TiNbPdZn [P4mm], neutral Zn-on-Nb antisite defect, 32-atom host supercell | r2SCAN+D3(BJ) | density of states within about 0.4 eV of the Fermi level 0.695 states/eV per atom